When Ca2GaPt2 (C2/c, No. 15) is calculated with r²SCAN, the width of the hyperbolic range of photon energy is 0.00 eV, the chroma C* is 3, the lightness L* is 77, the redness a* is -1, the yellowness b* is 3 and the least plasma energy over polarisations is 1.93 eV.

We ran r²SCAN on Ca2Pb5Sb (P4/mmm, No. 123) and found that its width of the hyperbolic range of photon energy is 0.00 eV, its chroma C* is 4, its lightness L* is 92, its redness a* is -1, its yellowness b* is 4 and its least plasma energy over polarisations is 4.68 eV.

When Mo3Pb4Y2 (Immm, No. 71) is calculated with r²SCAN, the width of the hyperbolic range of photon energy is 0.00 eV, the chroma C* is 1, the lightness L* is 80, the redness a* is 0.00, the yellowness b* is -1 and the least plasma energy over polarisations is 1.35 eV.

When Au3Cd (P6_3/mmc, No. 194) is calculated with r²SCAN, the width of the hyperbolic range of photon energy is 0.00 eV, the chroma C* is 20, the lightness L* is 92, the redness a* is -3, the yellowness b* is 20 and the least plasma energy over polarisations is 7.56 eV.

We ran r²SCAN on As3LuRh6Si (P-6m2, No. 187) and found that its width of the hyperbolic range of photon energy is 0.00 eV, its chroma C* is 0.00, its lightness L* is 77, its redness a* is 0.00, its yellowness b* is 0.00 and its least plasma energy over polarisations is 2.90 eV.

We ran r²SCAN on AuGa2 (Fm-3m) and found that its width of the hyperbolic range of photon energy is 0.00 eV, its lightness L* is 82, its redness a* is 0.00, its least plasma energy over polarisations is 7.73 eV, its share of sunlight that a flat surface absorbs is 27 % and its plasmonic quality −ε1/ε2 at 633 nm is 0.15.

When GaSb (I-4m2) is calculated with r2SCAN+rVV10, the width of the hyperbolic range of photon energy is 0.00 eV, the chroma C* is 1, the lightness L* is 90, the redness a* is -1, the yellowness b* is 0.00 and the least plasma energy over polarisations is 8.47 eV.

We ran r2SCAN+rVV10 on BaHg2In6 (P4/mmm, No. 123) and found that its width of the hyperbolic range of photon energy is 0.00 eV, its chroma C* is 2, its lightness L* is 92, its redness a* is 1, its yellowness b* is 1 and its least plasma energy over polarisations is 4.31 eV.

When MgTe3 (Im-3m, No. 229) is calculated with r²SCAN, the width of the hyperbolic range of photon energy is 0.00 eV, the chroma C* is 40, the lightness L* is 93, the redness a* is -4, the yellowness b* is 40 and the least plasma energy over polarisations is 8.06 eV.

When HfTaB3 (Cmcm) is calculated with r²SCAN, the width of the hyperbolic range of photon energy is 0.00 eV, the chroma C* is 3, the lightness L* is 77, the redness a* is 0.00, the yellowness b* is 2 and the least plasma energy over polarisations is 3.94 eV.

When PdSnTe (F-43m) is calculated with r²SCAN, the width of the hyperbolic range of photon energy is 0.00 eV, the chroma C* is 5, the lightness L* is 80, the redness a* is 1, the yellowness b* is -5 and the share of sunlight that a flat surface absorbs is 40 %.

We ran r²SCAN on CuGeZr (Pnma, No. 62) and found that its width of the hyperbolic range of photon energy is 0.00 eV, its chroma C* is 3, its lightness L* is 75, its redness a* is 0.00, its yellowness b* is 3 and its least plasma energy over polarisations is 2.69 eV.

When KSe6Th2 (Immm, No. 71) is calculated with r2SCAN+rVV10, the width of the hyperbolic range of photon energy is 1.63 eV, the chroma C* is 10, the lightness L* is 61, the redness a* is 4, the yellowness b* is 9 and the least plasma energy over polarisations is 0.16 eV.

We ran r²SCAN on BaSb2Zn (I4/mmm, No. 139) and found that its width of the hyperbolic range of photon energy is 1.17 eV, its chroma C* is 17, its lightness L* is 63, its redness a* is 2, its yellowness b* is -17 and its least plasma energy over polarisations is 0.66 eV.

When Bi2Pd (Fm-3m, No. 225) is calculated with r2SCAN+rVV10, the width of the hyperbolic range of photon energy is 0.00 eV, the chroma C* is 5, the lightness L* is 84, the redness a* is -1, the yellowness b* is -4 and the least plasma energy over polarisations is 5.86 eV.

When Au2Mg2Sr3Te2 (R-3m, No. 166) is calculated with r2SCAN+rVV10, the width of the hyperbolic range of photon energy is 0.19 eV, the chroma C* is 10, the lightness L* is 74, the redness a* is -5, the yellowness b* is 9 and the least plasma energy over polarisations is 0.21 eV.